Calculated properties

1. vacuum-separated ZrO<sub>2</sub> (100) slab containing 6 cation planes and constructed from the antipolar orthorhombic structure (space group Pbca), orientation referred to a 10.1 Å × 5.3 Å × 5.1 Å cell, in-plane strain ε<sub>xx</sub> = ε<sub>yy</sub> = -3%, uncovered faces: r2SCAN+rVV10 (remark: not checked against measurements) cation-plane spacing d(1–2), numbered from the outermost plane, mean of top and bottom 2.647 Å, cation-plane spacing d(2–3), numbered from the outermost plane, mean of top and bottom 2.755 Å, cation-plane spacing d(3–4), numbered from the outermost plane, mean of top and bottom 2.409 Å
2. a free-standing (010) film of 6 cation layers cut from polar orthorhombic (Pca21) HfO2, polar axis c, with 2 HCl taken up on each face per 26 Å² cell: r2SCAN+rVV10 (remark: not checked against measurements) cation-plane spacing d(1–2), numbered from the outermost plane, mean of top and bottom 2.288 Å, cation-plane spacing d(2–3), numbered from the outermost plane, mean of top and bottom 2.686 Å, cation-plane spacing d(3–4), numbered from the outermost plane, mean of top and bottom 2.320 Å